{"compound": "Nb6Ru7 (10-11) surface", "space_group": "R-3m", "system": "8.7-Å-thick slab", "method": "DFT (PBEsol)", "E_surf [J m-2]": 2.8}
{"compound": "HfS3", "space_group": "P21/m", "system": "ruthenium at the sulfur position (site 2 of 3), 16.7% Ru substitution", "method": "vdW-DF2", "remark": "doubtful: the moment doesn't fit the electron count, so bands are partly filled on this k-mesh", "calculated HOMO-LUMO gap [eV]": 0.000}
{"compound": "Ti2Pd3Au4", "space_group": "C2/m", "method": "DFT (PBEsol)", "V/N [Å³ per atom]": 16}
{"compound": "In3Ga2Al3P8", "space_group": "Pm", "system": "neutral gallium-on-aluminum antisite defect (site 3 of 3), 32-atom supercell", "method": "DFT (r2SCAN)", "average outward displacement of the defect's nearest neighbors [Å]": 0.001, "maximum host-atom displacement [Å]": 0.004}
{"compound": "LaIrSn", "space_group": "P31m", "system": "As substituting for Sn, 1 in 9", "method": "PET-OMAD-S (machine-learned potential)", "substitution energy [eV]": 0.0}
{"compound": "ZrV2B2", "space_group": "I4/mmm", "method": "hybrid DFT (HSE06)", "density of electronic states g(E) within roughly 0.2 eV on either side of the Fermi level [states/eV per atom]": 0.317}
{"compound": "half-Heusler TiFeTe", "system": "neutral tellurium-on-iron antisite defect, 48-atom cell, μi = μi(pure element)", "method": "MS-PBEl", "remark": "doubtful: it includes the strain energy of another functional's geometry", "ΔEf [eV]": 7.9}
{"compound": "TaSnS4", "space_group": "P21/m", "system": "antimony at the tantalum position, 1 in every 4 substituted", "method": "r2SCAN+D3(BJ)", "lattice constant a [Å]": 5.835, "b-axis lattice constant [Å]": 3.605, "lattice constant c [Å]": 12.64, "average distance from the impurity site to the 6 nearest atoms [Å]": 2.623, "lattice volume change on a per-atom basis [%]": 3.884}
{"compound": "InGa4As4Sb (100) surface", "space_group": "Imm2", "system": "8.3-Å-thick slab", "method": "optB88-vdW", "calculated energy gap [eV]": 0.7}
{"compound": "Sc3In2GaN6", "space_group": "P-3m1", "system": "neutral nitrogen vacancy (next to 6 Sc), 36-atom cell, μi = μi(pure element)", "method": "MACE-MPA-0 (machine-learned potential)", "ΔEf [eV]": 3.8}
{"compound": "Ta3Te2", "space_group": "I4/mmm", "system": "sheet, 1 monolayer", "method": "rVV10", "density of electronic states g(E) within roughly 0.2 eV on either side of the Fermi level [states/eV per atom]": 0.476}
{"compound": "YbCdSn", "space_group": "P-62m", "system": "(10-10) surface, 12.9 Å film", "method": "DFT (r2SCAN)", "E_surf [J m-2]": 0.9}
{"compound": "Ru4AlGe5", "space_group": "Amm2", "method": "DFT (r2SCAN)", "heat of formation [eV/atom]": -0.1}
{"compound": "Hf2V2SiGe", "space_group": "Cmcm", "method": "DFT (r2SCAN)", "density of electronic states g(E) within roughly 0.4 eV on either side of the Fermi level [states/eV per atom]": 0.519, "HfVGe–HfVSi mixing energy (I4/mmm endmembers as reference) [meV per atom]": 0.719}
{"compound": "Sn2ZnO3", "space_group": "Pmn21", "method": "hybrid DFT (HSE06)", "E_onset (α = 10 μm⁻¹) [eV]": 2.555, "spectral reflectance at 589 nm [%]": 19.29, "optical constant n at 589 nm": 2.567, "k (589 nm)": 0.004, "optical constant n at 193 nm": 1.496, "k (193 nm)": 0.802}
{"compound": "CoCuInBi (010) surface", "space_group": "Pmc21", "system": "5.5-Å-thick slab", "method": "HISS", "remark": "doubtful", "spin polarisation in the vicinity of the Fermi level [%]": 9.44}
{"compound": "NiCuAl", "space_group": "I4mm", "method": "DFT (PBEsol)", "V/N [Å³ per atom]": 12}
{"compound": "AuAg14Bi", "space_group": "Amm2", "system": "neutral silver vacancy (site 2 of 7), 32-atom cell, μi = μi(pure element)", "method": "hybrid DFT (HSE06)", "remark": "doubtful: it includes the strain energy of another functional's geometry", "ΔEf [eV]": 0.9}
{"compound": "BaCuBi", "space_group": "P-6m2", "system": "cadmium at the copper position, 1 in every 8 substituted", "method": "hybrid DFT (HSE06)", "substitution energy [eV]": 0.3}
{"compound": "YAl3O6 (001) surface", "space_group": "C2/c", "system": "10.2-Å-thick slab", "method": "hybrid DFT (HSE06)", "E_surf [J m-2]": 1.5}
{"compound": "TaSn3SSe7", "space_group": "Pm", "system": "neutral selenium vacancy (site 3 of 7), 24-atom supercell", "method": "rVV10", "density of electronic states g(E) within roughly 0.4 eV on either side of the Fermi level [states/eV per atom]": 0.372}
{"compound": "Mn2GeI6", "space_group": "P-31m", "system": "neutral manganese-on-iodine antisite defect, 27-atom supercell", "method": "r2SCAN+rVV10", "remark": "not the ground state", "average outward displacement of the defect's nearest neighbors [Å]": -0.904, "maximum host-atom displacement [Å]": 2.591}
{"compound": "PbRuTeO6", "space_group": "P312", "method": "DFT (PBEsol)", "c44 [GPa]": 41.07, "max. atomic spin moment ms [μ_B]": 1.181, "ν (Hill average)": 0.307, "isotropic aggregate VP [km/s]": 4.794, "transverse wave speed cT in a polycrystalline solid [km/s]": 2.530, "Debye temperature from elastic constants [K]": 348.2}
{"compound": "Fe4Co3Pd", "space_group": "I4/mmm", "system": "rhodium at the cobalt position (next to 4 Co and 8 Fe), 1 in every 12 substituted", "method": "DFT (PBEsol)", "density of electronic states g(E) within roughly 0.4 eV on either side of the Fermi level [states/eV per atom]": 0.868, "spin polarisation in the vicinity of the Fermi level [%]": -57.90, "total spin magnetic moment of the cell [μ_B]": 65.06, "max. atomic spin moment ms [μ_B]": 2.841}
{"compound": "In5Ga3Se4S4", "space_group": "P1", "system": "antimony at the selenium position (site 2 of 4), 1 in every 8 substituted", "method": "HSE06+D3(BJ)", "remark": "doubtful: it includes the strain energy of another functional's geometry", "substitution energy [eV]": 2.4}
{"compound": "Pt", "system": "(10-10) film, ca. 10 Å thick, outermost platinum exchanged for silver", "method": "DFT (PBEsol)", "work function Φ [eV]": 5.0}
{"compound": "Mg3RuPd2Sn3", "space_group": "P-62m", "system": "bismuth at the tin position, 1 in every 9 substituted", "method": "r2SCAN+rVV10", "density of electronic states g(E) within roughly 0.4 eV on either side of the Fermi level [states/eV per atom]": 0.382}
{"compound": "Pd2TeSeO6", "space_group": "Cm", "method": "rVV10", "remark": "doubtful: the cell and its end members may not have kept one structure", "PdSeO3–PdTeO3 mixing energy (C2/m endmembers as reference) [meV per atom]": 13.13}
{"compound": "SrCuZn3", "space_group": "C2/c", "method": "DFT (r2SCAN)", "density of electronic states g(E) within roughly 0.4 eV on either side of the Fermi level [states/eV per atom]": 0.488}
{"compound": "CaLa4Se5", "space_group": "I4/m", "system": "tellurium at the selenium position (next to 1 Ca and 5 La), 1 in every 15 substituted", "method": "r2SCAN+D3(BJ)", "substitution energy [eV]": 1.1}
{"compound": "YLuF6", "space_group": "Fm-3m", "method": "DFT (PBEsol)", "average ε∞": 2.008, "polarization-averaged long-wavelength refractive index": 1.417, "birefringence (ne − no)": 0.000}
{"compound": "Hg2SiTe4", "space_group": "I-42m", "method": "hybrid DFT (HSE06)", "calculated widest band gap in the vicinity of the Fermi level [eV]": 1.452, "calculated HOMO-LUMO gap [eV]": 1.452}